ωB97M-V/SMD//B3LYP-D4 predicts that the aqueous oxidation of the Ga-As bond of GaCl2(H2O)-AsH2 (a cluster model of GaAs) by Br2 (3 further explicit waters, etchant at 1 mol/L, multistep oxidation) (remark: this method missed its lab check; includes the metal's uptake of water; the metal may hold too few waters) has an electronic energy of the intermediate relative to the separated reactants (with the bond whole and no new group other than water on the metal after the oxidant has split) of -236.2 kJ/mol and an electronic energy of TS2 (Ga-As bond cleavage) relative to the separated reactants of -235.3 kJ mol⁻¹.